First-principles data

ordered In0.25Al0.75P [P-43m], Sc_In defect, ordered alloy | HSE06 | only stable charge: 0.00 e
rock-salt PbSe [Fm-3m], Cd on Pb's site | HSE06 (remark: this method missed its lab check) | only stable charge: 0.00 e